Calculated properties

crystal	space group	system	theory	remark	result
InPSSe3	P1	-	PET-OMAD-S (machine-learned potential)	-	volume 26.3 Å³ per atom
Ge5S2SnTe4	Cm	-1% uniaxial strain along [100]	PET-MAD-S 1.6 (machine-learned potential)	-	energy relative to the unstrained cell 0.135 meV/atom; uniaxial stress, positive in tension -0.253 GPa
Ag2BiBrCl5Na	P1	-	DFT (PBEsol)	-	mean electron effective mass 1.14 electron masses
Ca3GaO	Pm-3m	-	r2SCAN meta-GGA	-	volume 21.8 Å³ per atom
Be2CdS4Zn	Pm	on the lattice of Be2ZnCdSe4	sX-LDA	-	computed smallest direct gap 2.612 eV
AlAsGaSb	Pmc21	-	PET-MAD-S 1.6+D3(BJ) (machine-learned potential)	-	bulk modulus 60 GPa
MoNV	P4/nmm	on the lattice of TaMoN	HSE06 hybrid DFT	-	computed band gap 0.00 eV
CdCu2O8V2Zn	C2/m	-	DFT (PBEsol)	without LO-TO splitting	highest zone-center phonon frequency 821 cm⁻¹
chalcopyrite copper gallium ditelluride	-	+3% uniaxial strain along [100], other dimensions held	DFT (PBEsol)	without LO-TO splitting	highest zone-center phonon frequency 197 cm⁻¹
Ge2PV6	P-62m	-	TPSS	-	density of states within about 0.2 eV of the Fermi level 1.038 states/eV per atom
ClISb2Se2	C2/m	-	MACE-MPA-0+D3(BJ) (machine-learned potential)	-	formation energy -0.55 eV per atom
CsNbRb2Se3Te	Cm	-	AM05	-	volume 40.3 Å³ per atom